DFT results

When F solutes at the symmetric Σ7 (21-30)[0001] tilt boundary in hcp Ru (substituting for Ru, 1.64 solute atoms per nm²) is calculated with DFT-r2SCAN, the smallest distance between an fluorine atom and any ruthenium atom is 2.05 angstrom, the Bader partial charge on the F solute is -0.72 e and the dilation normal to the GB plane relative to the clean GB is -0.14 angstrom.
When the gas-phase dissociation LaCl2(NEtMe) → LaCl2 + NEtMe is calculated with r²SCAN-D4//ωB97X-D3(BJ) (remark: not checked against measurements), the energy required to break the bond at T = 0 K is 3.54 eV.
We ran r²SCAN+rVV10 on a neutral Si atom on Ga's site in clean GaN(10-10) with its in-plane lattice constants changed by +3.0% (1.40 nm² cell) and found that its ⟨d(Si–host)⟩ for the bonds of Si in the top atomic layer is 1.80 angstrom, its mean Si–host bond distance with Si in the 2nd atomic layer is 1.79 angstrom, its mean Si–host bond distance with Si in the 3rd atomic layer is 1.80 angstrom, its mean length of the Si atom's bonds to the host (in the fourth atomic layer) is 1.79 Å and its mean distance from silicon in the sixth atomic layer to its bonded host neighbours is 1.80 angstrom.
We ran RPBE ΔSCF on r²SCAN+rVV10 geometries on an F atom (bonded to 3 Mo of the surface) of the adsorbed product of the step WF6 → WF5* + F* on clean Mo(110) surface (coverage 0.89 per nm²) (remark: its lab check passed, but had no case like this; the product may have lower forms) and found that its F 1s core-level binding energy (CLBE, Fermi-level reference, aligned to one measured peak) is 684.61 eV.
We ran r²SCAN ΔSCF on r²SCAN+rVV10 geometries on a C atom (in C2H9N2Si; bonded to 3 H and Si; one of 2 alike) of the adsorbed product of the step O-SiMe2(NMe2)* + N2H4 → O-SiMe2(NHNH2)* + HNMe2 (earlier: SiMe2(NMe2)2 binds at O-H and loses NMe2 as HNMe2) on (101) surface of α-cristobalite SiO2 with a single-silanol density of 4.9 nm⁻² (coverage 0.61 per nm²) (remark: its lab check passed, but had no case like this; the product may have lower forms) and found that its C 1s binding energy (referenced to the vacuum level of the adsorbate-free surface, calibrated to one measured line) is 290.07 eV.
When substitutional N on the O site in amorphous In-Ga-O (In:Ga = 1:2) (at an O site originally bonded to Ga at 1.88 Å, Ga at 1.94 Å, Ga at 2.03 Å, Ga at 2.07 Å) is calculated with HISS (remark: a learned potential made the glass; not checked against measurements, and a related check on crystals missed; a single hole may be bound too weakly; one site in one model), the effective electron–electron correlation energy U is -0.30 eV.
We ran r²SCAN on r²SCAN+rVV10 geometries on a slab model of the orthorhombic Pca21 HfO2 (100) surface (free-standing, 6 cation layers) (polar axis c, at -1.5% biaxial strain, bare) (remark: not checked against measurements) and found that its surface energy γ (mean of both faces, relative to the equally strained crystal) is 1.7 J m⁻², its energy difference ΔE relative to the undeformed monoclinic (P21/c) bulk crystal is 528.6 meV per cation, its total energy of the uncleaved crystal at matching strain relative to that of undeformed monoclinic bulk (space group P21/c) is 90.2 meV per cation and its absolute difference in E_vac between the top and bottom surfaces is 0.00 eV.
When the gas-phase dissociative ionization e⁻ + Co(MeCp)(CO)2 → Co(MeCp)(CO) + CO⁺ + 2 e⁻ is calculated with ωB97M-V//ωB97X-D3(BJ) (remark: not checked against measurements; the double hybrid and the other functionals disagree), the thermochemical onset at 0 K is 15.37 eV.
We ran DFT-r2SCAN on an O atom (bonded to 2 In and 1 Zn; to 3 In and 1 Zn without the defect; 2.70 Å from the defect) at an O vacancy holding one H (charge -1; as H on metal; the missing O was bonded to 2 In, 1 Ga and 1 Zn; nearest metals Zn at 1.8 Å, In at 1.8 Å, Ga at 1.9 Å, In at 2.7 Å and Ga at 3.3 Å) in a-InGaZnO4 model prepared by cooling at 270 K/ps (remark: such values missed their lab check; a learned potential made the glass; it may ionize in a larger cell; metals trap two of the electrons, and in HSE06 such forms are almost never as stable as charge +1; includes a lasting rearrangement of the glass; the sign means little, as η is near 1) and found that its ¹⁷O quadrupole coupling C_Q (eQV_zz/h) is 4.32 MHz and its quadrupole asymmetry parameter η is 0.92.
We ran ωB97M-V/SMD//B3LYP-D4 on the aqueous oxidation of the Si-Si bond of SiH2(OH)-SiH2CH3 (a cluster model of carbon-doped silicon) by peracetic acid (3 further explicit waters, etchant at 1 mol/L, multistep oxidation) (remark: this method missed its lab check) and found that its Eel(reactant complex) − Eel(separated reactants) is -37.6 kJ/mol, its E_elec rel. to isolated reactants (TS1, Si-O formation, 2 × H transfer) is 15.7 kJ/mol, its electronic energy of the first intermediate (adduct) relative to the separated reactants is 13.5 kJ/mol, its electronic energy change from the isolated reactants to transition state 2 (2 transfers of hydrogen) is 15.9 kJ/mol, its electronic energy ΔE of intermediate 2 (adduct) referenced to the free reactants is -26.1 kJ/mol and its electronic energy of the third transition state relative to the separated reactants (2 Si-O bonds form, Si-Si breaks and O-O breaks) is 21.6 kJ/mol.
When a vdW bilayer of Ga2S3 with α-In2Se3-type layers stacked AbBcA BaCcB and their four-coordinate sides pointing away from each other (sites lettered from the bottom, anions in capitals) is calculated with r²SCAN+rVV10 (remark: not checked against measurements), the VBM with respect to the top-side vacuum level (at 0.31 of the way from Γ to M) is -5.529 eV, the share of the VBM partial charge density in layer 1 from the bottom is 65 %, the share of the VBM partial charge density in layer 2 from the bottom is 35 %, the E_CBM(M) − E_vac (top side) is -3.448 eV, the layer 1 character of the conduction-band minimum (bottom layer = 1) is 35 % and the layer 2 character of the conduction-band minimum (bottom layer = 1) is 65 %.
When B-substituted 4H-SiC (P63mc, 2.08% of C atoms replaced, dopant density 1.0×10²¹ cm⁻³) (periodic array of neutral dopants, site beside 4 Si (quasi-cubic), at the undoped r2SCAN lattice, site symmetry 3m) is calculated with DFT-r2SCAN (remark: not checked against measurements; another form is close in energy, and other methods may prefer it), the fractional change in the c lattice constant if the supercell were relaxed is 0.201 %, the eigenstrain perpendicular to the c axis is 0.145 %, the relative change in lattice parameter per unit dopant concentration is 1.63 Å³ and the calculated band gap change due to dopant-induced lattice strain alone is -0.003 eV.
When wurtzite Al0.83Sc0.17N alloyed with Gd at 12.5% of the cation sites (stress-free, one quasi-random Al34Sc8Gd6N48 cell, single domain) is calculated with DFT (LDA) (remark: the same calculation in r2SCAN+rVV10 missed its lab check), the piezoelectric coefficient d33 is 20.1 pm/V, the piezoelectric coefficient d31 is -7.8 pm/V, the piezoelectric coefficient d15 is -3.9 pm/V and the d33,f (clamped film, along c) is 10.87 pm/V.
We ran rev-vdW-DF2//r²SCAN+rVV10 on RuO4 adsorbed on hydroxylated w-ZnO(0001) with 5.6 bridging OH nm⁻² (1.08 nm² cell) (remark: not checked against measurements; includes a rearrangement of the surface; the polar slab has an unscreened field) and found that its adsorption energy for molecular (undissociated) adsorption, negative if favourable is -0.93 eV.
When the etch step (*Si)SiF3 + *Si-F → *Si-*Si + SiF4(g) (SiF4 leaving, with a neighbour's F; once the site has reacted with 2 F2) on Si(110), with one F on each top Si atom (1.25 nm² cell) is calculated with r²SCAN+rVV10 (remark: this method missed its lab check on barriers; a higher saddle may lie on the way; the saddle covers only a later part of the step), the reaction barrier height is 1.19 eV.
We ran DFT-HSE06 on a phosphorus vacancy defect in 3C-GaP (charge +2, spin 1/2, about C3v symmetry, nucleus: P with 4 Ga at 2.31 to 2.39 Å, 2.31 Å from the atom with the most spin, mean of 3 alike) (remark: this charge is never the stable one; the isotropic part lacks core polarization) and found that its ³¹P Fermi contact hyperfine constant is 1.73 MHz and its ³¹P anisotropic hyperfine coupling constant b (A∥ = a + 2b) is 4.87 MHz.
When Si migration by the interstitial mechanism in α-Al2O3 (space group R-3c) (path: the lowest for long-range travel, charge +4) is calculated with DFT-r2SCAN (remark: depends on the cell's size; not checked against measurements), the activation barrier for hopping is 2.81 eV.
We ran DFT-r2SCAN on an O atom (bonded to 1 Ga and 2 Zn; 3.10 Å from the defect) at interstitial H (charge -1; as a hydroxyl; nearest metals Ga at 2.4 Å, Zn at 2.5 Å, Zn at 2.5 Å, Zn at 2.6 Å and Zn at 3.0 Å) in amorphous Ga-Zn oxide (Ga:Zn = 1:2) (remark: not checked against measurements; a learned potential made the glass; it may ionize in a larger cell; metals trap two of the electrons, and in HSE06 such forms are almost never as stable as charge +1; without the cell's charged background, about 0.2 eV higher per unit of positive charge; with the core hole its sign may differ) and found that its initial-state O 1s core-level shift (CLS) from the mean O binding energy in the defect-free film is -0.20 eV and its O 1s binding energy shift in the initial-state approximation, relative to the same atom without the defect is -0.08 eV.
We ran CCSD(T)//ωB97X-D3(BJ) on the gas-phase dissociative electron attachment e⁻ + Et2S2 → CH3CHSSCH2CH3 + H⁻ (parent molecule: diethyl disulfide) (remark: not checked against measurements) and found that its thermochemical onset at 0 K is 3.27 eV.
When CH3N(CH3)CH2CN(CH3)CH3* → CH3N(CH3)CCH2* + N(CH3)2* on Al/Ni-terminated NiAl(110) is calculated with rev-vdW-DF2 (remark: not checked against measurements), the ΔrE for separately adsorbed species is -0.07 eV.
We ran rev-vdW-DF2 on substitutional As at a site 2.3 Å below the Pt(111) surface (remark: this method missed its lab check on pure metals) and found that its E_form(As_Pt) with respect to AsH3(g) − 3/2 H2(g) and solid Pt is -1.29 eV and its seg. energy (ref. like site at depth 4.6 Å, negative favors this site) is -0.39 eV.
When hcp-Ti STGB (10-11)[1-210] with Cd solute (one solute atom per 0.78 nm²) is calculated with DFT-r2SCAN (remark: not checked against measurements; the host has moments that may be an artifact), the E_seg^FS (substitutional site in bulk Ti → most stable site on either fracture surface, negative = bound) is -0.93 eV.
When the reaction Ru(EtCp)2 → Ru(EtCp)* + EtCp* (Ru(EtCp)2 = bis(ethylcyclopentadienyl)ruthenium) on hydroxylated m-ZrO2(-111) slab carrying 4.5 bridging OH per nm² (1.33 nm² cell, gas at 10 Pa) is calculated with transition-state theory on ωB97M-V//r²SCAN+rVV10 (remark: r2SCAN+rVV10 missed its lab check on sticking probabilities; the saddle may be that of another motion; with estimated vibrations), the log10 of the forward rate constant from the adsorbed state (s⁻¹) at 250 °C is -12.8.
We ran r²SCAN+rVV10 on a 5-layer stack of GaS in AbbA BccB CaaC AbbA BccB stacking (sites lettered from the bottom, anions in capitals) (remark: not checked against measurements) and found that its avg. ESP at layer 2 atoms minus avg. ESP at layer 1 atoms (bottom-up numbering) is -4.1 mV, its interlayer electron transfer from layer 1 up to layer 2 is 0.48 ×10¹² cm⁻², its avg. ESP at layer 3 atoms minus avg. ESP at layer 2 atoms (bottom-up numbering) is -10.2 mV, its interlayer electron transfer from layer 2 up to layer 3 is 0.51 ×10¹² cm⁻², its avg. ESP at layer 4 atoms minus avg. ESP at layer 3 atoms (bottom-up numbering) is -10.8 mV and its interlayer electron transfer from layer 3 up to layer 4 is 0.51 ×10¹² cm⁻².
When a Ga atom (neighbours O at 1.87, 1.89, 1.91, 1.95 and 1.96 Å; nearest metal Ga at 2.89 Å; 2.53 Å from the defect) at interstitial H (charge 0; as unbonded H; nearest metals Ga at 2.4 Å, Ga at 2.4 Å, Ga at 2.5 Å, Ga at 2.7 Å and Ga at 3.0 Å) in amorphous-phase Ga2O3 is calculated with DFT-r2SCAN (remark: a learned potential made the glass; this form is never the stable one in HSE06), the integrated s spin density within the atom's PAW sphere is -0.002 electrons, the np↑ − np↓ within the atomic PAW sphere is -0.003 electrons and the atomic d spin population ρd within the PAW radius is 0.001 electrons.
We ran LAK on r²SCAN geometries on an O atom (bonded to 2 In and 2 Zn; 2.89 Å from the defect) at an O vacancy holding one H (charge -1; as H on metal; the missing O was bonded to 2 In and 2 Zn; nearest metals Zn at 1.8 Å, In at 2.0 Å, In at 2.3 Å, Zn at 2.4 Å and Zn at 3.3 Å) in amorphous In-Zn oxide (In:Zn = 1:3) (remark: such values missed their lab check; a learned potential made the glass; it may ionize in a larger cell; metals trap two of the electrons, and in HSE06 such forms are almost never as stable as charge +1) and found that its ¹⁷O quadrupole coupling C_Q (eQV_zz/h) is 2.21 MHz.
We ran r²SCAN-D4/SMD//B3LYP-D4 on the aqueous cleavage of the Si-Si bond of SiH2F-SiH3 (a cluster model of silicon) by water (3 further explicit waters, in pure water, an alternative to the lowest path found, associative path) (remark: this method missed its lab check) and found that its Gibbs free energy barrier at 25 °C (largest rise from the reactants or any preceding minimum) is 90.4 kJ/mol.
We ran r²SCAN+rVV10 on the short-circuited Rh/BaTiO3/Rh heterostructure (tetragonal P4mm film, all layers (001)-oriented) (17 cation planes thick, ending in BaO, fcc Rh strained to fit the film, abrupt single-domain model, planes counted from the interface that the polarization points away from) (remark: not checked against measurements) and found that its out-of-plane polar displacement of cations relative to anions in cation layer 1 is 0.38 angstrom, its out-of-plane polar displacement of cations relative to anions in cation layer 2 is 0.13 angstrom, its out-of-plane polar displacement of cations relative to anions in cation layer 3 is 0.16 angstrom, its out-of-plane polar displacement of cations relative to anions in cation layer 4 is 0.15 angstrom, its out-of-plane polar displacement of cations relative to anions in cation layer 5 is 0.15 angstrom and its out-of-plane polar displacement of cations relative to anions in cation layer 6 is 0.15 angstrom.
When the gas-phase dissociative electron attachment e⁻ + IrMeF3 → IrF3⁻ + CH3 is calculated with PBE0-D3(BJ)//ωB97X-D3(BJ) (remark: not checked against measurements; a ground state's spin is unsure), the thermochemical onset at 0 K is -0.63 eV.
We ran transition-state theory with Eckart tunneling on r²SCAN-D4//ωB97X-D3(BJ) on the gas-phase reaction HCl + Si(NH2)4 → NH3 + SiCl(NH2)3 (second reactant: a molecular model of an amino group; surface modeled: silicon nitride) (remark: not checked against measurements; overstated, as the saddle lies below the reactants) and found that its common logarithm of the high-pressure limiting rate coefficient in cm³ molecule⁻¹ s⁻¹ at 100 °C is -10.7, its common logarithm of the high-pressure limiting rate coefficient in cm³ molecule⁻¹ s⁻¹ at 200 °C is -11.2, its common logarithm of the high-pressure limiting rate coefficient in cm³ molecule⁻¹ s⁻¹ at 300 °C is -11.5 and its common logarithm of the high-pressure limiting rate coefficient in cm³ molecule⁻¹ s⁻¹ at 400 °C is -11.7.
We ran optB88-vdW//r²SCAN+rVV10 on the reaction [C4H10O3P]* + Mo(PhEt)2 → [C4H10O3P]Mo(PhEt)* + PhEt (Mo(PhEt)2 = bis(ethylbenzene)molybdenum) at a full inhibitor layer of butylphosphonic acid (bound by BuPO3H2 → PC4H10O3* + ½ H2; 5.4 per nm²), less one molecule per cell, on bare W(110) (1.48 nm² cell) (remark: not checked against measurements; the reference layer relaxed to a lower form) and found that its reaction energy between isolated reactants and isolated products is 2.18 eV.
We ran r²SCAN+rVV10 on ZrO2 in the tetragonal P42/nmc structure with Zn replacing 3.12% of the cations, charge-balanced by vacancies on 1.56% of the O sites (stress-free, one quasi-random Zr31ZnO63 cell) and found that its mean Bader charge on Zn atoms is 1.36 e, its mean Bader charge on Zr atoms is 2.69 e and its mean Bader charge on O atoms is -1.35 e.